Calculated properties

Within r2SCAN+rVV10, a (111)-oriented RbInAs<sub>4</sub> surface [C2, no. 5] (remark: may be polar) is found to have a surface energy σ of 0.50 J/m2.

The (011) surface of K2SnSi3O9·H2O [P21/c] was studied in r2SCAN meta-GGA, where its surface energy σ equals 0.88 J/m2.

Within r2SCAN meta-GGA, a (100)-oriented Cs<sub>2</sub>Hg<sub>3</sub>SiTe<sub>6</sub> surface [C2/c, no. 15] (remark: perhaps lowered by a distortion) is found to have a surface energy σ of 0.20 J/m2.

The (0001) surface of Hf3VB8 [P6/mmm] was studied in r2SCAN meta-GGA, where its surface energy σ equals 3.72 J/m2.

The (10-12) surface of W3B2C2 [P63/mmc] was studied in r2SCAN meta-GGA, where its surface energy σ equals 3.91 J/m2.

The (010) surface of orthorhombic ZnSiN2 [Pna21] was studied in r2SCAN meta-GGA, where its surface energy σ equals 2.24 J/m2.

The (110) surface of ScHfCu4 [P4/mmm] was studied in DFT (PBEsol), where its surface energy σ equals 1.62 J/m2.

Within r2SCAN meta-GGA, a (110)-oriented pseudowollastonite-type strontium germanate surface [C2/c, no. 15] is found to have a surface energy σ of 0.77 J/m2.

Within r2SCAN+rVV10, a (221)-oriented silver tetrabromomercurate surface [Cmmm, no. 65] is found to have a surface energy σ of 0.30 J/m2.

Within r2SCAN meta-GGA, a (112)-oriented Sr<sub>4</sub>TiMo<sub>3</sub>O<sub>12</sub> surface [P4/mmm, no. 123] is found to have a surface energy σ of 1.56 J/m2.

Within r2SCAN meta-GGA, a (110)-oriented Mg<sub>2</sub>CuGa<sub>4</sub> surface [P4/mmm, no. 123] is found to have a surface energy σ of 0.70 J/m2.

Within DFT (PBEsol), the (011) surface of Ni12B3P [Pm] (no spin) is found to have a surface energy σ of 2.41 J/m2.